Simulation summary

chlorinated α-Al₂O₃(0001) with surface densities of 5.1 nm⁻² terminal Cl and 5.1 nm⁻² bridging OH, reaction O-H* + SiH2(NEt2)2 → O-SiH2(NEt2)* + HNEt2 (first ligand exchange), 1.37 nm² cell | HSE06-D3(BJ)//r2SCAN+rVV10 (remark: r2SCAN+rVV10 missed its lab check on barriers; the path ends above the lowest product, and the step's own rise may be far lower) | overall energy barrier including desorption (largest rise from any state to a later one): 2.30 eV
OH-terminated α-cristobalite SiO₂(101), 4.9 single SiOH/nm², reaction O-H* + Cu(hfac)2 → O-Cu(hfac)* + Hhfac (first ligand exchange), 1.63 nm² cell | RPBE//r2SCAN+rVV10 (remark: r2SCAN+rVV10 missed its lab check on barriers; the saddle may be that of another motion) | overall energy barrier including desorption (largest rise from any state to a later one): 1.63 eV
N migration (outward) at NiAl(100) (Al termination), 1.5 N atoms/nm², from its most stable site 2.15 to 4.3 Å deep to that up to 2.15 Å deep | rev-vdW-DF2 (remark: not checked against measurements; run without spin, though it may be magnetic) | overall classical barrier height (ZPE excluded): 0.38 eV | ΔZPE‡: -0.01 eV | attempt frequency at 300 °C: 6.7e+12 s⁻¹
Cl-terminated (1̄11) surface of monoclinic HfO₂ with 9.2 Cl atoms per nm², ligand transfer Cl* + H(Me2amd) → Me2amd* + HCl (Me2amd = N,N'-dimethylacetamidinate), which hands Me2amd to a top Hf atom (originally bonded to 4 O and 3 Cl), 1.31 nm² cell | r2SCAN+rVV10 (remark: this method missed its lab check on barriers; a lower path may exist; a surface atom is also pulled from its site; includes a rearrangement after desorption; includes the strain of a crowded layer; the saddle may be that of another motion) | overall barrier including desorption (largest rise from any state to a later one): 2.40 eV
inward F diffusion at Cu(100), the most weakly bound atom of an adsorbed layer of 10.2 F atoms/nm² (6 per cell), with the others left on the surface, from its most stable site on the surface to that 2.15 to 4.3 Å deep | r2SCAN+rVV10 on rescaled rev-vdW-DF2 geometries (remark: not checked against measurements; a lower route may have been missed; the saddle leads to a state with another adatom moved) | overall classical barrier height (ZPE excluded): 2.93 eV